Relaxed structures from a DFT study of these cases:
- diethylzinc adsorbed on a full inhibitor layer of aniline (bound by aniline + OH* → C6H6N* + H2O; 4.5 per nm²) on amorphous Al2O3 with 7.2 OH per nm²
- the reaction O-H* + ZnEt2 → O-ZnEt* + C2H6 (ZnEt2 = diethylzinc) at a full inhibitor layer of aniline (bound by aniline + OH* → C6H6N* + H2O; 4.5 per nm²) on amorphous Al2O3 with 7.2 OH per nm²
- the reaction [C6H6N]* + ZnEt2 → Et* + [C6H6N]ZnEt (ZnEt2 = diethylzinc) at a full inhibitor layer of aniline (bound by aniline + OH* → C6H6N* + H2O; 4.5 per nm²) on amorphous Al2O3 with 7.2 OH per nm²
- diethylzinc adsorbed on a full inhibitor layer of aniline (bound by aniline + OH* → C6H6N* + H2O; 4.5 per nm²), less one molecule per cell, on amorphous Al2O3 with 7.2 OH per nm²
- the reaction O-H* + ZnEt2 → O-ZnEt* + C2H6 (ZnEt2 = diethylzinc) at a full inhibitor layer of aniline (bound by aniline + OH* → C6H6N* + H2O; 4.5 per nm²), less one molecule per cell, on amorphous Al2O3 with 7.2 OH per nm²
- the reaction [C6H5N]H* + ZnEt2 → [C6H5N]ZnEt* + C2H6 (ZnEt2 = diethylzinc) at a full inhibitor layer of aniline (bound by aniline + OH* → C6H6N* + H2O; 4.5 per nm²), less one molecule per cell, on amorphous Al2O3 with 7.2 OH per nm²

They can include metastable forms and reference structures, such as a clean host or a free molecule. Learned potentials proposed many of the starting structures, and made any amorphous part.

A slab (Al36C28H44N4O57Zn), relaxed in r2SCAN+rVV10 with the first 52 atoms held:
170
Lattice="10.3634 0 0 -0.0736 10.699 0 0 0 30" pbc="T T F"
H 0.559 4.656 6
H 9.607 0.713 6.199
H 5.632 10.403 6.731
O 0.467 5.129 6.829
O 9.748 10.666 6.761
H 9.216 6.821 7.071
O 5.081 10.394 7.52
H 5.85 3.325 7.611
H 1.074 0.032 7.696
O 8.667 6.339 7.703
O 9.895 2.857 7.856
O 7.309 9.059 7.923
O 7.394 1.112 8.008
O 5.21 2.731 8.013
O 2.407 3.369 8.13
Al 9.449 4.684 8.081
Al 1.776 5.05 8.104
O 2.843 6.349 8.106
Al 8.641 10.293 8.097
O 1.708 0.529 8.281
Al 1.059 2.227 8.485
Al 5.694 1.061 8.626
O 7.882 4.029 8.639
O 9.609 8.793 8.656
Al 8.473 2.212 8.85
Al 5.698 9.097 8.78
Al 8.071 7.672 8.858
O 3.776 9.044 9.201
Al 3.864 3.176 9.336
O 0.419 4.942 9.326
O 9.387 0.712 9.424
Al 3.141 7.388 9.432
O 4.031 1.361 9.509
O 6.329 7.542 9.528
Al 2.936 10.63 9.5
O 5.972 10.427 9.972
Al 6.879 4.149 10.114
O 0.801 2.328 10.245
O 5.134 4.168 10.174
Al 10.305 8.272 10.16
O 1.593 7.613 10.329
O 9.011 7.104 10.36
O 7.605 2.534 10.503
O 2.728 4.054 10.619
Al 0.226 0.58 10.739
O 4.096 6.629 10.674
Al 0.954 4.024 10.781
O 1.936 10.629 10.955
O 7.274 5.504 11.122
Al 5.875 6.843 11.183
O 9.971 9.604 11.252
Al 4.009 4.947 11.604
Al 5.871 10.11 11.64
Al 8.897 5.926 11.707
O 10.069 4.539 11.957
Al 8.004 1.806 12.093
Al 1.984 7.282 12.084
O 9.726 1.318 12.197
O 6.363 8.454 12.213
O 4.374 10.549 12.496
O 6.862 0.546 12.592
O 2.483 5.66 12.569
O 5.238 5.957 12.618
O 0.273 7.422 12.665
Al 2.536 10.396 12.692
O 4.493 3.58 12.769
Al 10.094 9.126 12.898
O 2.724 8.543 13.075
O 7.625 3.115 13.186
O 2.297 1.429 13.311
O 8.611 5.89 13.501
O 0.865 10.238 13.549
Al 0.336 1.217 13.728
Al 6.01 3.381 13.746
Al 3.512 2.541 13.777
Al 9.687 4.32 13.824
Al 7.082 8.527 13.906
O 8.824 8.579 13.942
Al 5.379 0.227 14.025
Al 2.263 5.421 14.303
Al 5.156 6.159 14.321
O 0.225 2.872 14.404
O 5.085 1.92 14.473
O 0.553 5.504 14.542
Al 9.902 7.049 14.463
H 1.64 3.356 14.809
O 2.598 3.731 14.754
O 6.512 7.148 14.8
O 6.626 9.997 14.837
O 9.308 0.869 14.898
O 6.048 4.721 14.912
O 3.51 6.584 14.87
O 3.923 9.963 14.898
Al 2.854 8.345 14.96
Al 7.666 5.646 15.127
O 1.005 8.006 15.19
O 8.663 4.134 15.393
H 6.697 2.021 15.846
Al 9.216 2.479 15.797
Al 7.991 10.697 15.801
O 8.918 6.642 15.948
H 3.947 10.022 15.874
H 1.887 1.658 16.091
H 0.958 7.996 16.159
N 7.419 1.678 16.476
H 5.131 7.084 16.75
H 9.876 9.662 16.689
N 2.949 8.618 16.858
N 8.893 9.633 16.938
Zn 10.138 5.617 16.951
H 3.955 0.829 17.13
H 5.326 3.22 17.074
C 1.912 1.472 17.159
H 2.354 9.361 17.217
H 1.819 4.282 17.305
N 10.06 2.446 17.419
H 2.157 5.995 17.495
C 3.072 0.981 17.743
C 4.674 7.137 17.727
C 6.931 1.975 17.787
C 1.462 5.2 17.784
C 0.8 1.823 17.947
C 5.818 2.803 17.948
C 3.571 7.979 17.923
H 9.414 2.673 18.168
C 8.725 9.095 18.194
H 6.581 9.313 18.236
H 0.456 8.698 18.486
H 6.076 5.778 18.576
H 8.404 0.795 18.815
C 5.23 6.422 18.773
C 7.464 9.03 18.802
C 7.552 1.451 18.924
C 9.835 8.67 18.945
H 9.352 4.67 18.982
C 3.151 0.744 19.108
C 5.324 3.083 19.215
H 7.615 4.432 19.158
H 8.296 6.07 19.242
C 3.12 8.14 19.247
C 0.885 1.547 19.328
H 4.445 3.707 19.312
C 1.486 5.035 19.299
H 2.302 8.822 19.447
H 4.063 0.366 19.549
C 8.461 5.023 19.51
H 0.911 4.166 19.62
H 2.508 4.899 19.662
H 1.078 5.911 19.807
C 2.032 1.016 19.89
H 0.032 1.782 19.957
C 4.742 6.549 20.068
C 7.339 8.669 20.134
C 7.057 1.745 20.188
C 5.944 2.562 20.343
C 3.699 7.44 20.294
C 9.703 8.302 20.275
H 6.354 8.663 20.583
H 0.222 8.012 20.835
H 5.185 5.988 20.881
C 8.454 8.319 20.89
H 2.058 0.825 20.957
C 8.653 4.865 21.011
H 7.545 1.312 21.054
H 5.555 2.78 21.33
H 8.827 3.82 21.277
H 3.313 7.582 21.298
H 9.503 5.451 21.364
H 7.768 5.202 21.553
H 8.349 8.045 21.932

A slab (Al36C26H38N4O57Zn), relaxed in r2SCAN+rVV10 with the first 52 atoms held:
162
Lattice="10.3634 0 0 -0.0736 10.699 0 0 0 30" pbc="T T F"
H 0.559 4.656 6
H 9.607 0.713 6.199
H 5.632 10.403 6.731
O 0.467 5.129 6.829
O 9.748 10.666 6.761
H 9.216 6.821 7.071
O 5.081 10.394 7.52
H 5.85 3.325 7.611
H 1.074 0.032 7.696
O 8.667 6.339 7.703
O 9.895 2.857 7.856
O 7.309 9.059 7.923
O 7.394 1.112 8.008
O 5.21 2.731 8.013
O 2.407 3.369 8.13
Al 9.449 4.684 8.081
Al 1.776 5.05 8.104
O 2.843 6.349 8.106
Al 8.641 10.293 8.097
O 1.708 0.529 8.281
Al 1.059 2.227 8.485
Al 5.694 1.061 8.626
O 7.882 4.029 8.639
O 9.609 8.793 8.656
Al 8.473 2.212 8.85
Al 5.698 9.097 8.78
Al 8.071 7.672 8.858
O 3.776 9.044 9.201
Al 3.864 3.176 9.336
O 0.419 4.942 9.326
O 9.387 0.712 9.424
Al 3.141 7.388 9.432
O 4.031 1.361 9.509
O 6.329 7.542 9.528
Al 2.936 10.63 9.5
O 5.972 10.427 9.972
Al 6.879 4.149 10.114
O 0.801 2.328 10.245
O 5.134 4.168 10.174
Al 10.305 8.272 10.16
O 1.593 7.613 10.329
O 9.011 7.104 10.36
O 7.605 2.534 10.503
O 2.728 4.054 10.619
Al 0.226 0.58 10.739
O 4.096 6.629 10.674
Al 0.954 4.024 10.781
O 1.936 10.629 10.955
O 7.274 5.504 11.122
Al 5.875 6.843 11.183
O 9.971 9.604 11.252
Al 4.009 4.947 11.604
Al 5.86 10.107 11.639
Al 8.903 5.929 11.711
O 10.076 4.541 11.966
Al 7.994 1.804 12.092
Al 1.98 7.285 12.083
O 9.721 1.326 12.198
O 6.356 8.455 12.216
O 4.37 10.55 12.511
O 6.86 0.531 12.597
O 2.483 5.662 12.557
O 5.238 5.953 12.614
O 0.267 7.407 12.649
Al 2.53 10.4 12.683
O 4.475 3.58 12.776
Al 10.104 9.112 12.902
O 2.711 8.551 13.084
O 7.586 3.11 13.164
O 2.304 1.428 13.323
O 8.618 5.898 13.508
O 0.861 10.25 13.535
Al 0.338 1.227 13.72
Al 5.992 3.381 13.744
Al 3.513 2.54 13.799
Al 9.718 4.343 13.845
Al 7.088 8.533 13.905
O 8.826 8.576 13.942
Al 5.408 0.227 14.025
Al 2.26 5.417 14.283
Al 5.143 6.178 14.312
O 0.247 2.883 14.408
O 5.089 1.915 14.481
Al 9.906 7.039 14.492
O 0.566 5.525 14.556
H 1.661 3.365 14.85
O 2.613 3.745 14.777
O 6.494 7.159 14.794
O 9.339 0.882 14.918
O 6.024 4.729 14.906
O 3.495 6.594 14.851
O 4.009 9.888 14.933
O 6.667 10.012 14.857
Al 2.829 8.344 14.976
Al 7.651 5.626 15.094
O 0.957 8.049 15.171
O 8.644 4.119 15.356
Al 8.101 0.019 15.816
Al 9.277 2.506 15.807
H 6.775 2.112 15.931
O 8.848 6.683 15.938
H 4.198 9.882 15.887
H 1.928 1.495 15.969
H 0.729 8.451 16.021
N 7.486 1.704 16.535
H 4.175 1.081 16.875
H 3.206 5.896 16.944
N 2.943 8.6 16.864
C 2.093 1.566 17.039
N 8.866 9.664 17.043
H 6.495 8.453 17.057
H 6.134 3.89 17.222
H 2.789 9.555 17.181
H 9.755 10.078 17.315
N 10.174 2.363 17.403
C 3.356 1.297 17.556
Zn 9.475 6.099 17.551
C 1.036 1.971 17.879
C 7.126 2.093 17.866
C 3.123 6.379 17.905
C 2.96 7.777 17.979
C 7.053 8.349 17.982
C 6.44 3.294 18.076
C 8.338 8.913 18.079
H 9.576 2.602 18.187
H 0.714 4.695 18.719
H 8.023 0.399 18.841
C 3.605 1.338 18.922
H 3.328 4.527 18.945
C 7.488 1.327 18.975
H 5.492 7.258 18.953
C 10.318 5.381 19.103
C 3.217 5.602 19.052
C 6.491 7.666 19.051
H 4.592 1.128 19.309
C 1.297 1.968 19.268
C 2.848 8.335 19.271
C 9.05 8.72 19.277
C 6.124 3.712 19.363
H 10.051 9.133 19.371
H 2.715 9.409 19.364
H 5.603 4.651 19.501
H 0.498 6.216 19.552
H 8.933 3.811 19.732
C 2.548 1.657 19.771
H 0.493 2.241 19.943
C 9.45 4.681 20.139
C 7.19 7.521 20.247
C 7.155 1.745 20.259
C 3.155 6.175 20.316
C 8.473 8.044 20.345
C 2.957 7.552 20.408
C 6.472 2.937 20.462
H 8.677 5.334 20.542
H 2.706 1.677 20.844
H 10.062 4.333 20.98
H 7.437 1.123 21.101
H 6.738 6.997 21.081
H 3.228 5.562 21.206
H 9.044 7.92 21.259
H 2.888 8.025 21.381
H 6.223 3.266 21.464

A slab (Al36C24H34N4O57), relaxed in r2SCAN+rVV10 with the first 52 atoms held:
155
Lattice="10.3634 0 0 -0.0736 10.699 0 0 0 30" pbc="T T F"
H 0.559 4.656 6
H 9.607 0.713 6.199
H 5.632 10.403 6.731
O 0.467 5.129 6.829
O 9.748 10.666 6.761
H 9.216 6.821 7.071
O 5.081 10.394 7.52
H 5.85 3.325 7.611
H 1.074 0.032 7.696
O 8.667 6.339 7.703
O 9.895 2.857 7.856
O 7.309 9.059 7.923
O 7.394 1.112 8.008
O 5.21 2.731 8.013
O 2.407 3.369 8.13
Al 9.449 4.684 8.081
Al 1.776 5.05 8.104
O 2.843 6.349 8.106
Al 8.641 10.293 8.097
O 1.708 0.529 8.281
Al 1.059 2.227 8.485
Al 5.694 1.061 8.626
O 7.882 4.029 8.639
O 9.609 8.793 8.656
Al 8.473 2.212 8.85
Al 5.698 9.097 8.78
Al 8.071 7.672 8.858
O 3.776 9.044 9.201
Al 3.864 3.176 9.336
O 0.419 4.942 9.326
O 9.387 0.712 9.424
Al 3.141 7.388 9.432
O 4.031 1.361 9.509
O 6.329 7.542 9.528
Al 2.936 10.63 9.5
O 5.972 10.427 9.972
Al 6.879 4.149 10.114
O 0.801 2.328 10.245
O 5.134 4.168 10.174
Al 10.305 8.272 10.16
O 1.593 7.613 10.329
O 9.011 7.104 10.36
O 7.605 2.534 10.503
O 2.728 4.054 10.619
Al 0.226 0.58 10.739
O 4.096 6.629 10.674
Al 0.954 4.024 10.781
O 1.936 10.629 10.955
O 7.274 5.504 11.122
Al 5.875 6.843 11.183
O 9.971 9.604 11.252
Al 4.009 4.947 11.604
Al 5.882 10.105 11.63
Al 8.896 5.918 11.706
O 10.075 4.544 11.967
Al 7.995 1.808 12.096
Al 1.994 7.29 12.082
O 9.714 1.315 12.195
O 6.365 8.446 12.195
O 4.38 10.535 12.457
O 6.863 0.535 12.595
O 2.483 5.668 12.56
O 5.235 5.968 12.625
O 0.285 7.442 12.675
Al 2.542 10.407 12.722
O 4.488 3.589 12.761
Al 10.084 9.145 12.904
O 2.73 8.539 13.09
O 7.59 3.116 13.172
O 2.276 1.45 13.274
O 8.629 5.91 13.511
O 0.857 10.249 13.561
Al 0.305 1.217 13.735
Al 3.497 2.546 13.752
Al 5.991 3.386 13.75
Al 9.716 4.335 13.852
Al 7.066 8.527 13.875
O 8.808 8.592 13.941
Al 5.345 0.256 13.985
Al 2.265 5.42 14.291
Al 5.133 6.17 14.331
O 0.19 2.858 14.42
Al 9.951 7.041 14.433
O 5.072 1.931 14.457
O 0.566 5.523 14.552
O 2.595 3.733 14.711
O 6.503 7.154 14.795
O 6.533 9.978 14.822
O 3.708 10.151 14.809
O 9.237 0.839 14.883
H 1.669 3.347 14.861
O 6.03 4.729 14.916
O 3.49 6.589 14.882
Al 2.81 8.384 14.973
Al 7.649 5.626 15.099
O 0.974 8.059 15.205
O 8.65 4.155 15.367
H 3.423 10.629 15.604
Al 7.973 0.01 15.776
Al 9.195 2.495 15.799
O 8.884 6.726 15.925
H 6.672 2.112 16.051
H 0.782 8.201 16.144
H 8.607 7.555 16.355
N 7.461 1.703 16.553
N 3.088 8.674 16.811
H 6.068 8.449 16.873
H 3.834 9.315 17.047
N 8.519 9.488 17.008
H 1.375 6.595 17.154
N 10.215 2.166 17.298
H 9.473 9.683 17.3
H 1.871 0.382 17.394
C 1.204 2.436 17.435
C 2.183 1.424 17.455
H 4.275 0.954 17.639
C 3.529 1.744 17.592
C 1.635 3.765 17.561
H 0.875 4.538 17.566
H 9.989 1.271 17.722
C 3.941 3.069 17.71
C 2.98 4.073 17.704
H 4.987 3.31 17.841
H 7.947 4.002 17.833
H 3.278 5.11 17.825
C 6.56 8.288 17.825
C 7.222 1.98 17.958
C 1.574 7.186 18.041
C 2.477 8.265 17.983
C 7.852 8.796 18.029
H 6.444 0.033 18.417
C 7.514 3.244 18.476
H 4.917 7.188 18.639
C 6.687 1.015 18.802
C 5.918 7.563 18.821
C 0.995 6.798 19.245
C 2.748 8.937 19.195
H 3.44 9.774 19.184
H 0.308 5.96 19.253
C 8.469 8.559 19.262
H 9.469 8.942 19.438
C 7.27 3.53 19.81
C 6.541 7.329 20.041
C 6.455 1.298 20.145
H 7.497 4.519 20.189
C 7.821 7.833 20.249
C 1.29 7.459 20.428
C 2.174 8.536 20.387
C 6.743 2.555 20.652
H 6.042 0.526 20.784
H 6.032 6.768 20.815
H 8.326 7.664 21.194
H 2.419 9.073 21.298
H 0.843 7.145 21.362
H 6.56 2.779 21.696

A slab (Al36C28H44N4O57Zn), relaxed in r2SCAN+rVV10 with the first 52 atoms held:
170
Lattice="10.3634 0 0 -0.0736 10.699 0 0 0 30" pbc="T T F"
H 0.559 4.656 6
H 9.607 0.713 6.199
H 5.632 10.403 6.731
O 0.467 5.129 6.829
O 9.748 10.666 6.761
H 9.216 6.821 7.071
O 5.081 10.394 7.52
H 5.85 3.325 7.611
H 1.074 0.032 7.696
O 8.667 6.339 7.703
O 9.895 2.857 7.856
O 7.309 9.059 7.923
O 7.394 1.112 8.008
O 5.21 2.731 8.013
O 2.407 3.369 8.13
Al 9.449 4.684 8.081
Al 1.776 5.05 8.104
O 2.843 6.349 8.106
Al 8.641 10.293 8.097
O 1.708 0.529 8.281
Al 1.059 2.227 8.485
Al 5.694 1.061 8.626
O 7.882 4.029 8.639
O 9.609 8.793 8.656
Al 8.473 2.212 8.85
Al 5.698 9.097 8.78
Al 8.071 7.672 8.858
O 3.776 9.044 9.201
Al 3.864 3.176 9.336
O 0.419 4.942 9.326
O 9.387 0.712 9.424
Al 3.141 7.388 9.432
O 4.031 1.361 9.509
O 6.329 7.542 9.528
Al 2.936 10.63 9.5
O 5.972 10.427 9.972
Al 6.879 4.149 10.114
O 0.801 2.328 10.245
O 5.134 4.168 10.174
Al 10.305 8.272 10.16
O 1.593 7.613 10.329
O 9.011 7.104 10.36
O 7.605 2.534 10.503
O 2.728 4.054 10.619
Al 0.226 0.58 10.739
O 4.096 6.629 10.674
Al 0.954 4.024 10.781
O 1.936 10.629 10.955
O 7.274 5.504 11.122
Al 5.875 6.843 11.183
O 9.971 9.604 11.252
Al 4.009 4.947 11.604
Al 5.885 10.101 11.628
Al 8.897 5.919 11.706
O 10.075 4.544 11.97
Al 7.995 1.81 12.095
Al 1.99 7.288 12.079
O 9.716 1.32 12.198
O 6.367 8.445 12.199
O 4.384 10.534 12.45
O 6.868 0.53 12.596
O 2.481 5.668 12.56
O 5.237 5.967 12.626
O 0.279 7.439 12.672
Al 2.547 10.408 12.722
O 4.479 3.593 12.764
Al 10.087 9.145 12.905
O 2.726 8.536 13.084
O 7.584 3.124 13.158
O 2.282 1.45 13.277
O 8.626 5.915 13.512
O 0.857 10.252 13.562
Al 0.309 1.221 13.737
Al 5.988 3.394 13.737
Al 3.495 2.549 13.765
Al 9.714 4.331 13.856
Al 7.068 8.531 13.88
O 8.81 8.596 13.947
Al 5.358 0.258 13.974
Al 2.259 5.421 14.29
Al 5.128 6.173 14.33
O 5.083 1.932 14.447
O 0.205 2.861 14.433
Al 9.946 7.043 14.435
O 0.56 5.526 14.554
O 2.584 3.738 14.712
H 1.649 3.348 14.84
O 6.498 7.158 14.8
O 6.542 9.983 14.831
O 3.714 10.14 14.79
O 9.238 0.859 14.885
O 6.024 4.731 14.915
O 3.485 6.59 14.881
Al 2.805 8.38 14.966
Al 7.647 5.625 15.089
O 0.968 8.066 15.197
O 8.639 4.148 15.357
H 3.416 10.628 15.573
Al 7.986 0.021 15.784
Al 9.217 2.494 15.834
O 8.875 6.726 15.931
H 6.701 2.134 15.967
H 0.75 8.288 16.114
H 8.614 7.553 16.373
N 7.438 1.715 16.536
N 3.079 8.676 16.805
H 6.166 8.359 16.926
H 1.811 0.466 17.046
H 3.838 9.304 17.04
N 8.559 9.529 17.029
H 4.254 1.007 17.148
C 2.151 1.492 17.183
C 3.507 1.794 17.247
H 1.312 6.637 17.168
H 9.473 9.85 17.343
N 10.174 2.226 17.357
C 1.183 2.498 17.386
C 3.944 3.092 17.49
H 4.997 3.32 17.528
C 1.653 3.796 17.66
C 3.005 4.089 17.72
H 7.696 4.108 17.661
H 0.908 4.565 17.828
C 7.105 2.053 17.897
H 3.325 5.103 17.943
C 6.632 8.321 17.904
C 1.532 7.229 18.049
C 2.46 8.287 17.98
C 7.897 8.903 18.091
C 7.264 3.377 18.336
H 6.441 0.09 18.471
C 6.572 1.119 18.783
H 4.998 7.26 18.788
C 5.979 7.69 18.957
Zn 9.625 2.171 19.121
C 2.748 8.962 19.185
H 3.456 9.786 19.163
H 0.217 6.065 19.274
C 0.937 6.877 19.256
C 8.48 8.824 19.362
H 9.461 9.261 19.524
C 6.839 3.763 19.602
H 6.94 4.8 19.9
H 3.564 1.473 20.132
C 6.185 1.502 20.063
H 2.187 2.548 20.224
C 6.565 7.621 20.216
C 1.25 7.539 20.435
C 7.822 8.191 20.406
C 2.165 8.589 20.383
H 1.973 0.822 20.505
C 6.294 2.825 20.469
H 5.782 0.756 20.738
C 2.642 1.666 20.68
C 9.586 2.186 21.045
H 6.048 7.138 21.037
H 0.525 3.929 21.305
H 9.175 4.319 21.298
H 2.426 9.128 21.287
H 10.312 1.453 21.409
H 8.608 1.849 21.392
H 0.787 7.25 21.37
H 8.298 8.148 21.379
H 5.972 3.119 21.46
C 9.905 3.571 21.621
C 2.904 1.879 22.163
H 3.567 2.731 22.328
H 3.373 1.004 22.62
H 1.98 2.078 22.708
H 9.901 3.57 22.716

A slab (Al36C26H38N4O57Zn), relaxed in r2SCAN+rVV10 with the first 52 atoms held:
162
Lattice="10.3634 0 0 -0.0736 10.699 0 0 0 30" pbc="T T F"
H 0.559 4.656 6
H 9.607 0.713 6.199
H 5.632 10.403 6.731
O 0.467 5.129 6.829
O 9.748 10.666 6.761
H 9.216 6.821 7.071
O 5.081 10.394 7.52
H 5.85 3.325 7.611
H 1.074 0.032 7.696
O 8.667 6.339 7.703
O 9.895 2.857 7.856
O 7.309 9.059 7.923
O 7.394 1.112 8.008
O 5.21 2.731 8.013
O 2.407 3.369 8.13
Al 9.449 4.684 8.081
Al 1.776 5.05 8.104
O 2.843 6.349 8.106
Al 8.641 10.293 8.097
O 1.708 0.529 8.281
Al 1.059 2.227 8.485
Al 5.694 1.061 8.626
O 7.882 4.029 8.639
O 9.609 8.793 8.656
Al 8.473 2.212 8.85
Al 5.698 9.097 8.78
Al 8.071 7.672 8.858
O 3.776 9.044 9.201
Al 3.864 3.176 9.336
O 0.419 4.942 9.326
O 9.387 0.712 9.424
Al 3.141 7.388 9.432
O 4.031 1.361 9.509
O 6.329 7.542 9.528
Al 2.936 10.63 9.5
O 5.972 10.427 9.972
Al 6.879 4.149 10.114
O 0.801 2.328 10.245
O 5.134 4.168 10.174
Al 10.305 8.272 10.16
O 1.593 7.613 10.329
O 9.011 7.104 10.36
O 7.605 2.534 10.503
O 2.728 4.054 10.619
Al 0.226 0.58 10.739
O 4.096 6.629 10.674
Al 0.954 4.024 10.781
O 1.936 10.629 10.955
O 7.274 5.504 11.122
Al 5.875 6.843 11.183
O 9.971 9.604 11.252
Al 4.009 4.947 11.604
Al 5.887 10.1 11.626
Al 8.896 5.918 11.706
O 10.075 4.543 11.969
Al 7.996 1.811 12.095
Al 1.991 7.288 12.079
O 9.715 1.317 12.198
O 6.37 8.445 12.196
O 4.385 10.535 12.442
O 6.865 0.534 12.595
O 2.483 5.669 12.563
O 5.237 5.968 12.626
O 0.283 7.442 12.677
Al 2.55 10.41 12.724
O 4.48 3.594 12.763
Al 10.087 9.146 12.905
O 2.728 8.536 13.085
O 7.585 3.124 13.16
O 2.278 1.454 13.273
O 8.627 5.913 13.513
O 0.86 10.25 13.565
Al 0.308 1.22 13.738
Al 5.989 3.395 13.74
Al 3.493 2.552 13.763
Al 9.713 4.329 13.858
Al 7.068 8.527 13.877
O 8.81 8.597 13.948
Al 5.359 0.264 13.964
Al 2.26 5.423 14.294
Al 5.13 6.173 14.331
O 5.079 1.935 14.448
O 0.204 2.86 14.43
Al 9.95 7.04 14.436
O 0.561 5.523 14.553
O 2.587 3.739 14.719
H 1.651 3.349 14.842
O 6.501 7.155 14.798
O 6.533 9.98 14.821
O 3.704 10.16 14.772
O 9.237 0.853 14.885
O 6.025 4.73 14.916
O 3.488 6.594 14.885
Al 2.806 8.386 14.962
Al 7.648 5.622 15.096
O 0.975 8.055 15.211
O 8.639 4.145 15.362
H 3.4 10.647 15.552
Al 7.979 0.014 15.772
Al 9.219 2.493 15.837
O 8.879 6.725 15.93
H 6.694 2.135 16.002
H 0.775 8.23 16.142
H 8.604 7.553 16.362
N 7.444 1.704 16.543
N 3.101 8.716 16.792
H 6.075 8.408 16.869
H 3.856 9.358 16.999
N 8.505 9.506 17.027
H 1.878 0.509 17.064
H 4.305 1.082 17.202
C 2.199 1.538 17.219
H 1.398 6.653 17.249
C 3.549 1.859 17.306
N 10.207 2.228 17.338
H 9.441 9.753 17.341
C 1.208 2.527 17.397
C 3.961 3.163 17.562
H 5.011 3.407 17.631
C 1.65 3.834 17.673
C 2.997 4.145 17.761
H 0.889 4.591 17.824
C 6.55 8.288 17.836
C 7.124 1.958 17.928
H 7.892 3.969 17.886
H 3.298 5.163 17.989
C 2.485 8.376 17.983
C 7.83 8.824 18.048
C 1.588 7.296 18.101
H 6.274 0.021 18.306
C 7.401 3.213 18.489
C 6.499 0.997 18.719
H 4.904 7.197 18.656
C 5.897 7.589 18.844
Zn 9.712 1.594 18.995
H 3.428 9.967 19.088
C 2.745 9.124 19.151
C 1.007 6.98 19.324
C 8.425 8.634 19.3
H 0.322 6.142 19.38
H 9.415 9.038 19.483
C 7.04 3.494 19.802
C 6.151 1.277 20.037
C 6.497 7.407 20.085
H 7.248 4.477 20.207
C 7.767 7.935 20.3
C 2.169 8.793 20.364
C 1.292 7.715 20.466
H 5.669 0.509 20.63
C 6.416 2.525 20.58
C 9.68 0.97 20.812
H 0.049 0.159 20.896
H 5.978 6.871 20.871
H 8.703 0.521 21.012
H 2.405 9.386 21.241
H 8.255 7.809 21.261
H 0.837 7.461 21.415
H 6.139 2.745 21.604
H 0.609 2.515 21.665
C 9.991 2.067 21.836
H 9.257 2.875 21.793
H 9.985 1.68 22.86
